First-principles data

## monoclinic zirconium dioxide [P21/c], molybdenum substituting for zirconium, charge +1, spin 1/2, about C1 symmetry, nucleus: O with 1 Mo at 1.93 Å and 2 Zr at 2.15 to 2.24 Å, 1.93 Å from the atom with the most spin
r²SCAN on HSE06 geometries results
¹⁷O quadrupolar coupling constant C_Q: -2.87 MHz
spin-up minus spin-down electron count in the atom's Voronoi cell: 0.027 electrons